## Br3 Ca1 Cs1 (P6₃/mmc, No. 194)
PET-OMat-S (machine-learned potential) results
average volume per atom: 40.1 Å³/atom

## Ir1 Mn1 Ru1 Sn7 (Fmm2, No. 42)
PBE results
heat of formation: -0.11 eV/atom

## Al2CS (R3m)
PBEsol results
average volume per atom: 15.3 Å³/atom

## Sb2 Sn3 (Pn3̄m, No. 224)
PBEsol results
heat of formation: 0.20 eV/atom

## Li1 Sn1 Sr1 (P6₃/mmc, No. 194), +0.5% (0001) biaxial strain
LDA results
strain energy per atom: 0.343 meV/atom
avg. in-plane stress (+ = tension): 0.469 GPa

## Br1 Cl4 Cu5 (I4/mmm, No. 139)
PBE+D3(BJ) results
hole conductivity effective mass (directional harmonic mean): 0.669 m_e

## In3 Na1 P4 Sr1 (P4̄3m, No. 215), +2% (001) biaxial strain
PBE results
remark: doubtful: the gap is so narrow that the bands may be crossed or inverted
theoretical lowest direct bandgap: 0.122 eV

## Cd5ZnS6 (R3), -1% biaxial strain in the (0001) plane
PBE+D3(BJ) results
electron band mass: 0.14 m_e

## Au1 Co1 Zr4 (I422, No. 97), strained +3.6% in shear between [100] and [001]
PBE results
theoretical VBM–CBM gap: 0.00 eV

## C5 Si4 Sn1 (R3m, No. 160), +1% (0001) biaxial strain
PBE results
out-of-plane strain normal to (0001): -0.230 %

## Ta4C3N (Fmm2)
PBEsol results
a: 5.711 angstrom
b lattice parameter: 6.000 angstrom
unit-cell edge length c: 10.38 angstrom
crystallographic density D_x: 14.45 g cm⁻³
average nearest-neighbor distance: 2.232 angstrom
shortest N nearest-neighbour distance: 2.238 angstrom

## Al1 Ni1 Ti1 (Amm2, No. 38), uniaxial [010] strain of +3%, laterally clamped
PET-OMat-S (machine-learned potential) results
strain energy per atom: 8.736 meV/atom
axial stress under uniaxial loading (tensile positive): 6.415 GPa